Relaxed structures from a DFT study of a vacancy of Zn in ZnTe (F-43m)

They can include metastable forms and reference structures, such as a clean host or a free molecule. Learned potentials proposed many of the starting structures, and made any amorphous part.

A periodic cell (Te108Zn107, charge -1, net moment 1 μB), relaxed in HSE06:
215
Lattice="0 0 18.3418 0 18.3418 0 -18.3418 0 0" pbc="T T T"
Zn -3.092 3.05 0.008
Zn -15.262 3.058 0
Zn -0.004 6.105 0.001
Zn -9.177 9.141 0.006
Zn -3.08 9.149 0.009
Zn -6.121 12.225 0.002
Zn 0 12.229 -0.001
Zn -9.17 15.303 0.001
Zn -6.214 6.025 0.075
Te -16.812 1.534 1.523
Te -4.618 1.528 1.53
Te -10.631 1.58 1.478
Te -7.788 4.445 1.454
Te -13.74 4.605 1.508
Te -1.538 4.582 1.527
Te -16.814 7.64 1.527
Te -10.699 7.615 1.528
Te -4.615 7.615 1.525
Te -13.753 10.695 1.529
Te -7.645 10.692 1.528
Te -1.533 10.693 1.525
Te -16.803 13.768 1.524
Te -10.696 13.756 1.525
Te -4.585 13.754 1.528
Te -13.722 16.847 1.512
Te -7.626 16.819 1.518
Te -1.533 16.818 1.529
Zn -15.268 0.016 3.041
Zn -9.148 0.038 3.02
Zn -3.08 0.018 3.039
Zn -12.173 3.093 3.008
Zn -6.167 3.139 3.001
Zn -15.271 6.108 3.045
Zn -9.085 6.072 3.001
Zn -12.21 9.151 3.039
Zn -15.277 12.23 3.049
Zn -18.339 15.296 3.049
Zn -12.215 15.298 3.044
Zn -6.118 15.292 3.05
Zn -0.005 3.06 3.051
Zn -3.07 6.114 3.056
Zn -6.113 9.163 3.057
Zn 0.001 9.169 3.053
Zn -9.169 12.224 3.054
Zn -3.056 12.229 3.054
Te -13.722 1.545 4.552
Te -7.626 1.54 4.581
Te -1.533 1.529 4.581
Te -16.811 4.586 4.58
Te -10.682 4.607 4.581
Te -4.589 4.584 4.585
Te -13.755 7.643 4.583
Te -7.642 7.644 4.588
Te -1.529 7.642 4.584
Te -16.81 10.704 4.581
Te -10.701 10.696 4.582
Te -4.583 10.7 4.586
Te -13.749 13.768 4.576
Te -7.641 13.756 4.584
Te -1.522 13.761 4.582
Te -16.8 16.825 4.575
Te -10.687 16.836 4.564
Te -4.585 16.815 4.585
Zn -18.339 0.008 6.104
Zn -12.216 0.014 6.101
Zn -6.118 0.008 6.107
Zn -15.266 3.064 6.095
Zn -9.17 3.057 6.097
Zn -3.065 3.06 6.107
Zn -12.22 6.112 6.107
Zn -6.113 6.115 6.108
Zn -0.001 6.112 6.111
Zn -15.281 9.17 6.108
Zn -9.169 9.166 6.11
Zn -3.059 9.168 6.115
Zn -12.223 12.231 6.106
Zn -6.115 12.227 6.114
Zn 0.002 12.23 6.11
Zn -15.279 15.292 6.107
Zn -9.166 15.298 6.102
Zn -3.057 15.29 6.109
Te -16.803 1.534 7.631
Te -10.696 1.533 7.643
Te -4.585 1.529 7.645
Te -13.754 4.587 7.643
Te -7.643 4.585 7.641
Te -1.531 4.584 7.644
Te -16.815 7.644 7.641
Te -10.699 7.643 7.646
Te -4.585 7.642 7.648
Te -13.755 10.704 7.638
Te -7.642 10.697 7.646
Te -1.527 10.701 7.642
Te -16.809 13.762 7.637
Te -10.697 13.764 7.635
Te -4.583 13.757 7.642
Te -13.749 16.823 7.632
Te -7.641 16.815 7.643
Te -1.522 16.818 7.638
Zn -15.277 0.008 9.169
Zn -9.169 0.004 9.176
Zn -3.056 0.003 9.17
Zn -12.224 3.06 9.177
Zn -6.121 3.056 9.174
Zn 0 3.058 9.17
Zn -15.288 6.113 9.172
Zn -9.173 6.108 9.175
Zn -3.065 6.108 9.179
Zn -12.228 9.172 9.17
Zn -6.12 9.163 9.179
Zn -0.004 9.168 9.173
Zn -15.284 12.23 9.169
Zn -9.172 12.229 9.17
Zn -3.06 12.226 9.173
Zn -12.223 15.294 9.168
Zn -6.115 15.285 9.173
Zn 0.001 15.289 9.169
Te -13.753 1.529 10.704
Te -7.645 1.53 10.707
Te -1.533 1.532 10.706
Te -16.817 4.584 10.703
Te -10.699 4.583 10.708
Te -4.595 4.583 10.712
Te -13.76 7.645 10.697
Te -7.645 7.634 10.711
Te -1.533 7.64 10.704
Te -16.815 10.701 10.698
Te -10.698 10.697 10.702
Te -4.587 10.695 10.704
Te -13.755 13.761 10.695
Te -7.642 13.753 10.702
Te -1.527 13.757 10.698
Te -16.811 16.818 10.696
Te -10.701 16.817 10.703
Te -4.583 16.814 10.699
Zn -12.21 0.019 12.248
Zn -6.113 0 12.236
Zn 0.001 0.004 12.231
Zn -3.08 3.049 12.25
Zn -15.279 3.062 12.236
Zn -12.231 6.117 12.236
Zn -0.011 6.108 12.238
Zn -15.289 9.169 12.23
Zn -9.18 9.156 12.244
Zn -3.069 9.16 12.239
Zn -12.228 12.229 12.227
Zn -6.12 12.22 12.236
Zn -0.004 12.226 12.231
Zn -15.281 15.291 12.229
Zn -9.169 15.289 12.233
Zn -3.059 15.285 12.231
Zn -9.177 3.051 12.259
Zn -6.141 6.089 12.26
Te -16.814 1.53 13.759
Te -10.699 1.529 13.784
Te -4.615 1.533 13.784
Te -13.754 4.586 13.758
Te -7.663 4.573 13.796
Te -1.542 4.582 13.769
Te -16.821 7.641 13.758
Te -10.699 7.626 13.773
Te -4.598 7.631 13.768
Te -13.76 10.702 13.754
Te -7.645 10.689 13.766
Te -1.533 10.695 13.759
Te -16.815 13.758 13.755
Te -10.699 13.754 13.756
Te -4.585 13.751 13.758
Te -13.755 16.816 13.756
Te -7.642 16.812 13.755
Te -1.529 16.815 13.757
Zn -15.272 0.013 15.292
Zn -3.07 0.002 15.286
Zn -9.085 0.057 15.327
Zn -0.004 3.056 15.294
Zn -12.158 3.155 15.334
Zn -15.276 6.116 15.284
Zn -3.095 6.087 15.312
Zn -6.141 9.139 15.31
Zn -12.231 9.163 15.282
Zn -0.011 9.162 15.292
Zn -15.288 12.227 15.286
Zn -9.173 12.224 15.292
Zn -3.065 12.22 15.291
Zn -12.22 15.292 15.287
Zn -6.113 15.292 15.284
Zn -0.001 15.288 15.287
Zn -6.213 2.982 15.374
Zn -9.266 6.033 15.366
Te -13.74 1.549 16.794
Te -1.538 1.531 16.817
Te -16.809 4.585 16.815
Te -4.632 4.567 16.832
Te -13.754 7.642 16.813
Te -7.663 7.603 16.826
Te -1.543 7.63 16.818
Te -16.817 10.696 16.815
Te -10.699 10.691 16.816
Te -4.595 10.688 16.817
Te -13.754 13.756 16.812
Te -7.643 13.758 16.814
Te -1.531 13.755 16.815
Te -16.811 16.819 16.813
Te -10.682 16.818 16.792
Te -4.589 16.814 16.815
Te -7.788 1.604 16.954
Te -10.601 4.447 16.952
Zn -12.158 6.066 18.245
Zn -12.173 0.049 18.307
Zn -0.005 0.006 18.34
Zn -6.167 0.056 18.26
Zn -15.279 9.163 18.338
Zn -12.224 12.223 18.339
Zn -15.266 15.304 18.335
Zn -3.065 15.292 18.339

A periodic cell (Te108Zn107), relaxed in HSE06:
215
Lattice="0 0 18.3418 0 18.3418 0 -18.3418 0 0" pbc="T T T"
Zn 0.001 0.03 -0.001
Zn -9.171 2.969 0
Zn -3.09 3.087 0.002
Zn 0 6.102 0
Zn -3.073 9.118 0.024
Zn 0 12.2 -0.001
Zn -9.17 15.278 0
Zn -3.049 15.284 0.007
Zn -6.102 18.315 0.003
Zn -6.246 6.072 0.087
Zn -6.208 12.233 0.113
Te -10.162 7.582 0.99
Te -7.736 10.622 1.434
Te -10.713 1.485 1.543
Te -4.551 1.488 1.525
Te -16.794 1.555 1.523
Te -13.686 4.634 1.499
Te -1.538 4.592 1.53
Te -16.819 7.644 1.523
Te -4.644 7.636 1.537
Te -13.761 10.743 1.45
Te -1.545 10.687 1.528
Te -16.823 13.751 1.52
Te -10.696 13.756 1.526
Te -4.576 13.768 1.536
Te -13.767 16.8 1.534
Te -7.636 16.804 1.534
Te -1.504 16.813 1.525
Te -7.593 4.392 1.577
Zn -9.083 6.072 2.924
Zn -12.216 3.063 3.045
Zn -15.282 6.107 3.008
Zn -3.086 6.124 3.042
Zn -6.163 9.29 3.007
Zn -15.292 12.235 3.04
Zn -9.057 12.232 2.962
Zn -12.219 15.273 3.048
Zn -15.281 0.008 3.051
Zn -6.046 2.949 3.124
Zn -18.34 3.065 3.052
Zn -0.011 9.171 3.057
Zn -3.062 12.234 3.063
Zn -18.333 15.284 3.06
Zn -6.099 15.29 3.071
Zn -9.167 18.315 3.068
Zn -3.025 18.324 3.066
Zn -12.492 9.521 3.32
Te -10.67 4.633 4.516
Te -7.633 7.636 4.526
Te -13.748 1.541 4.577
Te -7.645 1.488 4.619
Te -1.515 1.534 4.59
Te -16.797 4.597 4.572
Te -4.575 4.574 4.595
Te -13.742 7.623 4.572
Te -1.538 7.638 4.579
Te -16.808 10.694 4.577
Te -10.622 10.742 4.589
Te -4.578 10.704 4.592
Te -13.752 13.743 4.581
Te -7.634 13.768 4.594
Te -1.519 13.756 4.587
Te -16.804 16.817 4.584
Te -10.705 16.8 4.597
Te -4.571 16.819 4.599
Zn -18.334 0 6.115
Zn -12.222 0.008 6.11
Zn -15.278 3.061 6.107
Zn -9.168 3.087 6.08
Zn -3.047 3.057 6.124
Zn -12.179 6.106 6.111
Zn -6.128 6.124 6.085
Zn -0.001 6.116 6.102
Zn -9.147 9.118 6.097
Zn -15.29 9.171 6.119
Zn -3.059 9.174 6.111
Zn -18.337 12.226 6.114
Zn -12.212 12.234 6.119
Zn -6.107 12.234 6.108
Zn -15.278 15.281 6.107
Zn -9.163 15.284 6.121
Zn -3.05 15.28 6.12
Zn -6.105 18.324 6.145
Te -16.809 1.537 7.638
Te -10.694 1.554 7.624
Te -13.743 4.597 7.626
Te -7.64 4.592 7.632
Te -1.524 4.593 7.646
Te -16.811 7.638 7.641
Te -10.693 7.644 7.649
Te -4.591 7.638 7.632
Te -13.748 10.694 7.636
Te -7.642 10.687 7.625
Te -1.527 10.698 7.643
Te -16.81 13.756 7.64
Te -13.754 16.816 7.634
Te -1.524 16.817 7.646
Te -4.581 1.534 7.655
Te -10.691 13.75 7.651
Te -4.583 13.756 7.651
Te -7.645 16.813 7.666
Zn -15.286 -0.001 9.163
Zn -9.171 0.03 9.171
Zn -3.055 0 9.178
Zn -12.224 3.064 9.168
Zn -6.118 3.065 9.172
Zn 0 3.059 9.17
Zn -15.273 6.116 9.171
Zn -9.171 6.102 9.17
Zn -3.069 6.116 9.17
Zn -12.229 9.17 9.181
Zn -6.113 9.17 9.159
Zn 0 9.175 9.171
Zn -15.285 12.226 9.166
Zn -9.171 12.2 9.17
Zn -3.057 12.226 9.175
Zn -12.231 15.283 9.161
Zn -6.11 15.284 9.179
Zn 0 15.283 9.17
Te -13.76 1.533 10.686
Te -1.532 1.537 10.703
Te -7.647 1.555 10.718
Te -16.817 4.592 10.695
Te -10.701 4.592 10.709
Te -4.598 4.597 10.715
Te -13.75 7.637 10.709
Te -7.648 7.644 10.693
Te -1.53 7.639 10.701
Te -16.814 10.697 10.698
Te -10.699 10.687 10.716
Te -4.593 10.694 10.705
Te -13.758 13.756 10.691
Te -7.65 13.751 10.689
Te -1.531 13.756 10.702
Te -16.816 16.816 10.696
Te -10.696 16.811 10.676
Te -4.586 16.817 10.708
Zn -6.119 0.008 12.231
Zn -0.007 -0.001 12.226
Zn -15.295 3.056 12.217
Zn -3.063 3.061 12.234
Zn -6.162 6.107 12.23
Zn 0.001 6.116 12.239
Zn -9.195 9.118 12.243
Zn -15.282 9.173 12.23
Zn -3.052 9.171 12.222
Zn -12.234 12.233 12.233
Zn -6.13 12.235 12.22
Zn -0.004 12.226 12.227
Zn -15.291 15.28 12.221
Zn -9.178 15.282 12.22
Zn -3.063 15.281 12.234
Zn -12.237 18.322 12.195
Zn -9.173 3.087 12.261
Zn -12.214 6.123 12.255
Te -10.696 1.488 13.721
Te -13.766 4.574 13.746
Te -10.706 13.766 13.749
Te -13.77 16.818 13.742
Te -7.636 16.8 13.745
Te -16.826 1.533 13.752
Te -4.593 1.541 13.764
Te -7.671 4.634 13.826
Te -1.544 4.597 13.769
Te -16.803 7.638 13.762
Te -10.708 7.635 13.814
Te -4.599 7.623 13.77
Te -13.762 10.703 13.75
Te -7.72 10.743 13.751
Te -1.534 10.694 13.764
Te -4.589 13.743 13.76
Te -16.821 13.756 13.754
Te -1.537 16.816 13.758
Zn -5.851 9.52 15.02
Zn -12.296 2.948 15.216
Zn -3.06 0.008 15.29
Zn -6.125 3.063 15.295
Zn -0.002 3.064 15.288
Zn -15.256 6.123 15.298
Zn -3.059 6.106 15.333
Zn -18.331 9.17 15.283
Zn -12.177 9.289 15.335
Zn -15.279 12.233 15.278
Zn -3.051 12.234 15.3
Zn -12.242 15.288 15.27
Zn -6.122 15.273 15.293
Zn -0.009 15.283 15.281
Zn -15.317 18.322 15.275
Zn -9.174 18.315 15.273
Zn -9.26 6.072 15.416
Zn -9.284 12.23 15.381
Te -13.791 1.488 16.816
Te -7.627 1.485 16.798
Te -1.546 1.554 16.818
Te -10.748 4.391 16.764
Te -16.803 4.592 16.811
Te -4.654 4.633 16.842
Te -13.698 7.636 16.804
Te -1.521 7.644 16.819
Te -16.796 10.687 16.813
Te -1.519 13.75 16.821
Te -13.763 13.766 16.806
Te -7.645 13.756 16.816
Te -16.836 16.811 16.816
Te -10.705 16.804 16.807
Te -4.573 16.8 16.807
Te -10.603 10.617 16.909
Te -4.582 10.742 16.89
Te -8.18 7.581 17.349
Zn -12.131 12.23 18.228
Zn -15.251 3.087 18.339
Zn -12.095 6.072 18.252
Zn -15.269 9.118 18.317
Zn -15.292 15.282 18.334
Zn -12.239 18.315 18.338

A periodic cell (Te108Zn107, charge -1, net moment 1 μB), relaxed in HSE06:
215
Lattice="0 0 18.3418 0 18.3418 0 -18.3418 0 0" pbc="T T T"
Zn -9.17 3.075 0
Zn -15.261 9.171 -0.002
Zn -3.09 9.164 0.006
Zn -0.002 12.219 0
Zn -9.176 15.255 0.005
Zn -3.078 15.263 0.007
Zn -6.12 18.339 0
Zn -6.212 12.139 0.074
Te -16.802 1.539 1.522
Te -10.695 1.528 1.524
Te -4.584 1.526 1.527
Te -13.722 4.618 1.511
Te -7.624 4.59 1.517
Te -1.531 4.59 1.527
Te -16.811 7.648 1.522
Te -4.616 7.642 1.528
Te -10.632 7.691 1.478
Te -7.787 10.558 1.45
Te -13.74 10.719 1.507
Te -1.537 10.696 1.526
Te -10.698 13.729 1.527
Te -4.613 13.729 1.523
Te -16.813 13.754 1.526
Te -13.752 16.809 1.527
Te -7.644 16.806 1.526
Te -1.532 16.807 1.524
Zn -15.276 0.002 3.048
Zn -18.337 3.067 3.048
Zn -12.214 3.07 3.043
Zn -6.117 3.064 3.048
Zn -15.267 6.13 3.04
Zn -3.078 6.132 3.038
Zn -9.147 6.151 3.019
Zn -12.173 9.207 3.007
Zn -6.166 9.254 2.999
Zn -15.271 12.222 3.043
Zn -9.083 12.185 2.998
Zn -12.209 15.265 3.037
Zn -3.055 0.001 3.053
Zn -0.004 9.174 3.05
Zn -3.068 12.228 3.055
Zn -6.112 15.277 3.056
Zn 0.002 15.283 3.052
Zn -9.168 18.337 3.052
Te -13.748 1.539 4.575
Te -7.639 1.528 4.583
Te -1.521 1.533 4.58
Te -16.799 4.597 4.573
Te -10.686 4.607 4.563
Te -4.584 4.587 4.583
Te -1.531 7.642 4.58
Te -13.721 7.659 4.551
Te -7.624 7.654 4.579
Te -16.81 10.7 4.579
Te -10.681 10.721 4.579
Te -4.588 10.698 4.583
Te -13.754 13.757 4.582
Te -7.641 13.758 4.586
Te -1.528 13.756 4.583
Te -16.809 16.817 4.58
Te -10.699 16.81 4.581
Te -4.582 16.814 4.584
Zn -18.339 0.002 6.109
Zn -12.221 0.003 6.104
Zn -6.114 -0.002 6.113
Zn -15.278 3.065 6.105
Zn -9.165 3.069 6.101
Zn -3.056 3.062 6.108
Zn -18.337 6.122 6.103
Zn -12.214 6.127 6.1
Zn -6.117 6.122 6.106
Zn -15.265 9.178 6.094
Zn -9.169 9.17 6.095
Zn -3.063 9.174 6.106
Zn -12.219 12.225 6.105
Zn -6.112 12.229 6.106
Zn 0 12.226 6.111
Zn -15.28 15.284 6.107
Zn -9.168 15.28 6.108
Zn -3.058 15.282 6.113
Te -16.808 1.534 7.636
Te -10.695 1.536 7.634
Te -4.582 1.529 7.641
Te -13.748 4.595 7.63
Te -7.639 4.587 7.642
Te -1.521 4.589 7.637
Te -16.802 7.647 7.63
Te -10.695 7.647 7.642
Te -4.584 7.643 7.644
Te -13.753 10.701 7.641
Te -7.642 10.699 7.639
Te -1.53 10.698 7.643
Te -16.814 13.757 7.64
Te -10.698 13.757 7.644
Te -4.585 13.755 7.647
Te -13.754 16.818 7.637
Te -7.641 16.811 7.644
Te -1.526 16.815 7.641
Zn -15.282 0.002 9.168
Zn -9.171 0.001 9.169
Zn -18.339 3.061 9.168
Zn -12.221 3.066 9.167
Zn -6.114 3.057 9.171
Zn -15.276 6.122 9.167
Zn -9.168 6.118 9.174
Zn -3.055 6.117 9.169
Zn -12.223 9.174 9.175
Zn -6.12 9.17 9.173
Zn 0.001 9.172 9.169
Zn -15.286 12.227 9.171
Zn -9.172 12.221 9.173
Zn -3.064 12.221 9.178
Zn -12.226 15.286 9.169
Zn -6.119 15.277 9.178
Zn -0.003 15.282 9.172
Zn -3.059 18.34 9.172
Te -13.754 1.533 10.693
Te -7.641 1.526 10.701
Te -1.526 1.529 10.697
Te -16.809 4.59 10.694
Te -10.699 4.589 10.702
Te -4.582 4.586 10.698
Te -13.752 7.642 10.702
Te -7.644 7.644 10.705
Te -1.533 7.646 10.705
Te -16.816 10.698 10.702
Te -10.698 10.697 10.706
Te -4.595 10.696 10.71
Te -7.644 13.747 10.709
Te -13.758 13.759 10.696
Te -1.532 13.753 10.703
Te -16.814 16.815 10.697
Te -10.696 16.81 10.701
Te -4.586 16.809 10.703
Zn -12.226 0.001 12.225
Zn -15.28 3.062 12.228
Zn -9.168 3.062 12.232
Zn -3.058 3.056 12.229
Zn -12.209 6.132 12.247
Zn -6.112 6.114 12.235
Zn 0.002 6.118 12.229
Zn -15.278 9.175 12.234
Zn -3.079 9.163 12.249
Zn -12.229 12.231 12.235
Zn -0.01 12.221 12.236
Zn -15.288 15.283 12.229
Zn -9.179 15.269 12.243
Zn -3.068 15.273 12.238
Zn -6.119 18.334 12.235
Zn -0.003 18.34 12.229
Zn -9.176 9.165 12.257
Zn -6.14 12.203 12.259
Te -16.814 1.53 13.754
Te -10.698 1.525 13.755
Te -4.585 1.523 13.757
Te -13.754 4.587 13.755
Te -7.641 4.584 13.755
Te -1.528 4.587 13.755
Te -16.813 7.644 13.757
Te -10.698 7.643 13.782
Te -4.615 7.647 13.784
Te -13.753 10.7 13.756
Te -7.662 10.687 13.795
Te -1.541 10.695 13.768
Te -10.698 13.739 13.772
Te -4.597 13.745 13.767
Te -16.819 13.755 13.757
Te -13.758 16.815 13.753
Te -7.644 16.802 13.764
Te -1.532 16.809 13.758
Zn -15.286 -0.001 15.284
Zn -12.219 3.064 15.286
Zn -6.113 3.064 15.283
Zn 0 3.059 15.286
Zn -15.271 6.126 15.289
Zn -3.069 6.116 15.284
Zn -9.085 6.171 15.327
Zn -0.002 9.17 15.293
Zn -12.157 9.268 15.332
Zn -15.276 12.229 15.282
Zn -3.093 12.201 15.31
Zn -12.229 15.277 15.28
Zn -6.14 15.253 15.309
Zn -0.01 15.275 15.29
Zn -9.172 18.338 15.29
Zn -3.064 18.334 15.29
Zn -6.213 9.097 15.374
Zn -9.264 12.146 15.366
Te -13.753 1.528 16.811
Te -7.642 1.53 16.813
Te -1.53 1.527 16.813
Te -16.81 4.591 16.811
Te -10.682 4.59 16.791
Te -4.588 4.587 16.814
Te -1.537 7.644 16.816
Te -13.74 7.662 16.792
Te -16.808 10.698 16.814
Te -4.63 10.681 16.831
Te -7.661 13.717 16.825
Te -1.541 13.744 16.816
Te -13.753 13.755 16.812
Te -16.816 16.81 16.813
Te -10.697 16.805 16.814
Te -4.594 16.801 16.815
Te -7.788 7.718 16.955
Te -10.6 10.56 16.951
Zn -12.157 12.179 18.243
Zn 0.001 0.001 18.339
Zn -15.266 3.075 18.334
Zn -3.064 3.064 18.338
Zn -0.004 6.12 18.338
Zn -12.174 6.161 18.305
Zn -6.166 6.171 18.259
Zn -15.277 15.277 18.336
Zn -12.223 18.336 18.338

A periodic cell (Te108Zn107, charge -2), relaxed in HSE06:
215
Lattice="0 0 18.3418 0 18.3418 0 -18.3418 0 0" pbc="T T T"
Zn -0.002 0.007 0
Zn -15.248 3.056 0.001
Zn -3.097 3.057 0
Zn -0.001 6.105 0
Zn -9.172 9.132 0.001
Zn -3.068 9.16 0.006
Zn -12.221 12.227 0
Zn -6.123 12.227 0
Zn -0.001 12.227 0
Zn -15.277 15.294 0.006
Zn -9.173 15.323 0
Zn -12.16 0.069 0.087
Zn -6.185 6.044 0.087
Te -10.592 1.64 1.417
Te -7.756 4.475 1.417
Te -16.808 1.53 1.527
Te -4.618 1.533 1.524
Te -13.727 4.58 1.526
Te -1.536 4.582 1.526
Te -16.81 7.637 1.53
Te -10.696 7.611 1.526
Te -4.592 7.636 1.525
Te -13.753 10.694 1.53
Te -7.646 10.692 1.526
Te -1.53 10.698 1.529
Te -16.814 13.756 1.529
Te -10.698 13.762 1.526
Te -4.592 13.76 1.529
Te -13.752 16.818 1.525
Te -7.648 16.844 1.524
Te -1.535 16.818 1.529
Zn -3.086 0.023 3.034
Zn -9.26 0.071 2.986
Zn -12.16 2.97 2.988
Zn -6.186 3.145 2.986
Zn -0.002 3.057 3.05
Zn -9.085 6.044 2.988
Zn -15.26 6.091 3.035
Zn -12.207 9.144 3.035
Zn -9.172 12.228 3.049
Zn -6.139 15.312 3.034
Zn -15.274 0.001 3.056
Zn -3.071 6.112 3.056
Zn -6.117 9.158 3.056
Zn 0.001 9.165 3.053
Zn -15.281 12.225 3.053
Zn -3.064 12.23 3.052
Zn -12.228 15.297 3.056
Zn -0.005 15.29 3.052
Te -13.752 1.532 4.581
Te -7.648 1.533 4.554
Te -1.534 1.528 4.581
Te -16.81 4.585 4.582
Te -10.697 4.581 4.556
Te -4.593 4.581 4.58
Te -13.752 7.637 4.581
Te -7.648 7.637 4.581
Te -1.528 7.641 4.586
Te -16.813 10.697 4.585
Te -10.701 10.695 4.582
Te -4.587 10.7 4.586
Te -13.757 13.754 4.586
Te -7.644 13.76 4.581
Te -1.531 13.757 4.585
Te -16.816 16.813 4.586
Te -10.696 16.819 4.58
Te -4.592 16.818 4.58
Zn -12.228 0.001 6.102
Zn -6.139 0.023 6.087
Zn -0.005 0.005 6.108
Zn -15.277 3.051 6.105
Zn -9.173 3.057 6.076
Zn -3.069 3.062 6.104
Zn -12.207 6.091 6.088
Zn -6.117 6.112 6.102
Zn 0.001 6.109 6.109
Zn -15.278 9.162 6.106
Zn -9.167 9.161 6.105
Zn -3.061 9.168 6.112
Zn -12.225 12.225 6.109
Zn -6.121 12.23 6.108
Zn -0.002 12.227 6.111
Zn -15.284 15.287 6.112
Zn -9.178 15.294 6.104
Zn -3.068 15.294 6.105
Te -16.814 1.528 7.643
Te -10.698 1.53 7.636
Te -4.592 1.528 7.638
Te -13.753 4.585 7.639
Te -7.646 4.582 7.636
Te -1.53 4.584 7.642
Te -16.813 7.64 7.642
Te -10.701 7.637 7.639
Te -4.587 7.641 7.644
Te -13.756 10.697 7.642
Te -7.644 10.698 7.642
Te -1.529 10.699 7.643
Te -16.815 13.755 7.644
Te -10.7 13.756 7.643
Te -4.588 13.757 7.641
Te -13.757 16.813 7.644
Te -7.644 16.818 7.638
Te -1.531 16.814 7.641
Zn -15.281 0.004 9.174
Zn -9.172 0.007 9.171
Zn -3.064 0.005 9.168
Zn -12.221 3.056 9.172
Zn -6.123 3.057 9.171
Zn -0.001 3.057 9.172
Zn -15.28 6.108 9.169
Zn -9.172 6.105 9.172
Zn -3.064 6.109 9.174
Zn -12.224 9.164 9.17
Zn -6.12 9.165 9.174
Zn -0.001 9.167 9.172
Zn -15.283 12.227 9.172
Zn -9.173 12.227 9.172
Zn -3.062 12.228 9.171
Zn -12.225 15.29 9.174
Zn -6.121 15.29 9.168
Zn -0.002 15.288 9.171
Te -13.753 1.527 10.705
Te -7.646 1.53 10.706
Te -1.53 1.528 10.701
Te -16.813 4.583 10.702
Te -10.697 4.581 10.707
Te -4.591 4.585 10.704
Te -13.756 7.64 10.7
Te -7.643 7.637 10.704
Te -1.53 7.64 10.702
Te -16.814 10.698 10.701
Te -10.699 10.697 10.702
Te -4.587 10.697 10.702
Te -13.756 13.756 10.702
Te -7.644 13.756 10.701
Te -1.529 13.755 10.7
Te -16.813 16.813 10.702
Te -10.701 16.817 10.704
Te -4.587 16.813 10.699
Zn -6.117 0.001 12.24
Zn 0.001 0.004 12.234
Zn -15.275 3.061 12.24
Zn -3.068 3.051 12.238
Zn -12.227 6.111 12.242
Zn -0.003 6.108 12.234
Zn -15.283 9.167 12.232
Zn -9.177 9.159 12.24
Zn -3.066 9.162 12.237
Zn -12.224 12.229 12.234
Zn -6.12 12.225 12.234
Zn -0.001 12.227 12.232
Zn -15.278 15.292 12.237
Zn -9.167 15.294 12.238
Zn -3.061 15.287 12.231
Zn -12.207 0.022 12.255
Zn -9.172 3.056 12.267
Zn -6.137 6.091 12.255
Te -16.81 1.527 13.762
Te -10.696 1.531 13.787
Te -4.592 1.532 13.762
Te -13.75 4.579 13.765
Te -7.647 4.581 13.787
Te -1.534 4.585 13.762
Te -16.815 7.64 13.759
Te -10.695 7.634 13.765
Te -4.591 7.637 13.762
Te -13.756 10.699 13.758
Te -7.643 10.694 13.762
Te -1.53 10.697 13.758
Te -16.813 13.756 13.758
Te -10.701 13.759 13.762
Te -4.587 13.754 13.758
Te -13.752 16.817 13.762
Te -7.648 16.818 13.762
Te -1.528 16.813 13.757
Zn -15.26 0.022 15.308
Zn -3.071 0.001 15.286
Zn -0.001 3.056 15.293
Zn -15.272 6.111 15.288
Zn -3.084 6.091 15.308
Zn -6.137 9.144 15.308
Zn -12.227 9.157 15.288
Zn -0.003 9.164 15.29
Zn -15.28 12.229 15.29
Zn -9.172 12.227 15.293
Zn -3.064 12.225 15.29
Zn -12.207 15.31 15.308
Zn -6.117 15.297 15.286
Zn 0.001 15.29 15.29
Zn -9.085 0.069 15.355
Zn -6.185 2.969 15.355
Zn -12.156 3.143 15.358
Zn -9.259 6.04 15.358
Te -13.727 1.531 16.818
Te -1.536 1.531 16.817
Te -16.807 4.581 16.817
Te -4.617 4.581 16.818
Te -13.75 7.634 16.82
Te -7.647 7.611 16.818
Te -1.534 7.637 16.814
Te -16.813 10.697 16.815
Te -10.697 10.692 16.817
Te -4.591 10.695 16.814
Te -13.753 13.76 16.814
Te -7.646 13.762 16.817
Te -1.53 13.756 16.815
Te -16.81 16.817 16.814
Te -10.697 16.843 16.818
Te -4.593 16.819 16.818
Te -7.756 1.64 16.923
Te -10.584 4.468 16.93
Zn -6.186 0.071 18.254
Zn -12.156 6.041 18.256
Zn -15.275 9.159 18.337
Zn -3.069 15.294 18.337
